First-principles data

formula, symmetry, theory, result, experiment
MnH10C8O12, P-1, r2SCAN+U+rVV10 shifted to the HSE06 gap, refractive index at 589 nm (at 42° from b) 1.47; refractive index at 589 nm (at 27° from c) 1.96; refractive index at 589 nm (at 54° from b) 2.00, -
C2H10N2Nd2O16S4, P-1, r2SCAN+rVV10 shifted to the HSE06 gap, refractive index at 589 nm (perpendicular to the ac plane) 1.64; refractive index at 589 nm (at 33° from c) 1.66; refractive index at 589 nm (at 40° from a) 1.69, -
HfInCsF6, P312, r2SCAN shifted to the HSE06 gap, refractive index at 589 nm (across c) 1.57; refractive index at 589 nm (along c) 1.56, -
PdC6N2H18Cl2, C2/m, r2SCAN+rVV10 shifted to the HSE06 gap, refractive index at 589 nm (at 35° from c) 1.63; refractive index at 589 nm (at 32° from a) 1.71; refractive index at 589 nm (along b) 1.75, -
MgMoO4·H2O, P-1, r2SCAN shifted to the HSE06 gap, refractive index at 589 nm (at 38° from c) 1.83; refractive index at 589 nm (at 37° from b) 1.85; refractive index at 589 nm (at 57° from b) 1.86, -
Rb4Ce3ScS8, R-3m, r2SCAN+rVV10 shifted to the HSE06 gap, refractive index at 589 nm (across c) 2.13; refractive index at 589 nm (along c) 2.01, -
C24H22N8O8Zn, P-1, r2SCAN+rVV10 shifted to the HSE06 gap, refractive index at 589 nm (at 23° from a) 1.58; refractive index at 589 nm (at 41° from c) 1.98; refractive index at 589 nm (at 40° from b) 2.34, -
PaCuBi2S6, R3, r2SCAN shifted to the HSE06 gap+SOC, refractive index at 589 nm (across c) 3.91; refractive index at 589 nm (along c) 3.66, -
Cu5LiBr6, P3m1, r2SCAN+rVV10 shifted to the HSE06 gap, refractive index at 589 nm (across c) 2.08; refractive index at 589 nm (along c) 2.11, -
Au2SrSiTe4, I222, r2SCAN+rVV10 shifted to the HSE06 gap, refractive index at 589 nm (along a) 4.08; refractive index at 589 nm (along b) 3.27; refractive index at 589 nm (along c) 3.62, -
SnK2S6O21, P-3, r2SCAN shifted to the HSE06 gap, refractive index at 589 nm (across c) 1.56; refractive index at 589 nm (along c) 1.57, -
NaYS2O8, P21/m, r2SCAN shifted to the HSE06 gap, refractive index at 589 nm (along b) 1.61; refractive index at 589 nm (at 33° from a) 1.62; refractive index at 589 nm (at 40° from c) 1.67, -
IrSe2F, R3m, r2SCAN+rVV10 shifted to the HSE06 gap, refractive index at 589 nm (across c) 3.80; refractive index at 589 nm (along c) 2.73, -
C10H8Dy2N4O14S, C2/c, r2SCAN+rVV10 shifted to the HSE06 gap, refractive index at 589 nm (at 35° from a) 1.57; refractive index at 589 nm (along b) 1.82; refractive index at 589 nm (at 16° from c) 1.86, -
Mg14CuCaO16, P4/mmm, r2SCAN shifted to the HSE06 gap, refractive index at 589 nm (across c) 1.70; refractive index at 589 nm (along c) 2.08, -
UInK2Br6, C2/m, r2SCAN+U shifted to the HSE06 gap, refractive index at 589 nm (at 4° from a) 1.88; refractive index at 589 nm (along b) 1.88; refractive index at 589 nm (nearly perpendicular to the ab plane) 1.90, -
SnInTe3, P-31m, r2SCAN+rVV10 shifted to the HSE06 gap, refractive index at 589 nm (across c) 4.96; refractive index at 589 nm (along c) 3.12, -
TlNbOBr4, C2, r2SCAN+rVV10 shifted to the HSE06 gap, refractive index at 589 nm (along b) 2.39; refractive index at 589 nm (nearly perpendicular to the bc plane) 2.62; refractive index at 589 nm (at 5° from c) 3.25, -
NbBa2TlO6, I4/m, r2SCAN shifted to the HSE06 gap, refractive index at 589 nm (across c) 2.23; refractive index at 589 nm (along c) 2.24, -
BiAc2Rb3S6, C2/m, r2SCAN+rVV10 shifted to the HSE06 gap, refractive index at 589 nm (perpendicular to the ab plane) 2.27; refractive index at 589 nm (along a) 2.43; refractive index at 589 nm (along b) 2.43, -
SeBr3Cl, Pmn21, r2SCAN+rVV10 shifted to the HSE06 gap, refractive index at 589 nm (along a) 3.87; refractive index at 589 nm (along b) 2.41; refractive index at 589 nm (along c) 2.54, -
Ba3Sb2P, P-62m, r2SCAN+rVV10 shifted to the HSE06 gap, refractive index at 589 nm (across c) 2.88; refractive index at 589 nm (along c) 4.81, -
Mo5Fe3Mg2Sr10O30, P-1, r2SCAN+U shifted to the HSE06 gap, refractive index at 589 nm (at 33° from a) 2.12; refractive index at 589 nm (at 37° from b) 2.28; refractive index at 589 nm (at 50° from c) 2.34, -
IrRh3Na4S8, R-3m, r2SCAN shifted to the HSE06 gap, refractive index at 589 nm (across c) 3.80; refractive index at 589 nm (along c) 3.05, -
UCa2Li3Se6, C2/m, r2SCAN shifted to the HSE06 gap, refractive index at 589 nm (nearly perpendicular to the ab plane) 2.63; refractive index at 589 nm (along b) 2.64; refractive index at 589 nm (at 9° from a) 2.65, -
C16H10F2O3, P-1, r2SCAN+rVV10 shifted to the HSE06 gap, refractive index at 589 nm (at 19° from a) 1.57; refractive index at 589 nm (nearly perpendicular to the ac plane) 2.04; refractive index at 589 nm (at 30° from c) 2.27, -
NaMn2H2Si3BO11, P-1, r2SCAN+U shifted to the HSE06 gap, refractive index at 589 nm (at 37° from b) 1.63; refractive index at 589 nm (at 41° from c) 1.64; refractive index at 589 nm (at 31° from a) 1.65, -
MnBeK2Cl6, R32, r2SCAN+U+rVV10 shifted to the HSE06 gap, refractive index at 589 nm (across c) 1.60; refractive index at 589 nm (along c) 1.52, -
Ti3Bi4O12, Cc, r2SCAN shifted to the HSE06 gap+SOC, refractive index at 589 nm (at 40° from c) 2.50; refractive index at 589 nm (at 40° from a) 2.51; refractive index at 589 nm (along b) 2.57, Ti3Bi4O12 (phase not stated): refractive index 2.6725 (at 589 nm)
PuPaLa2N6, P21/c, r2SCAN shifted to the HSE06 gap, refractive index at 589 nm (at 9° from a) 3.69; refractive index at 589 nm (along b) 3.70; refractive index at 589 nm (nearly perpendicular to the ab plane) 3.73, -
C6H6LaNO8S, P-1, r2SCAN+rVV10 shifted to the HSE06 gap, refractive index at 589 nm (at 19° from a) 1.62; refractive index at 589 nm (at 7° from b) 1.81; refractive index at 589 nm (at 20° from c) 2.02, -
CdPbTeO6, P-31c, r2SCAN shifted to the HSE06 gap, refractive index at 589 nm (across c) 2.17; refractive index at 589 nm (along c) 2.08, -